Computed values

Q: What does LAK on r2SCAN geometries give for a Zn atom (bonded to 4 O at 1.91 to 2.09 Å) in low-density non-crystalline InGaZnO4 (mass density 4.75 g/cm³) (pristine structure from quench run 2) (remark: such values missed their lab check; a learned potential made the glass)?
A: The ⁶⁷Zn quadrupolar coupling constant C_Q is 14.3 MHz.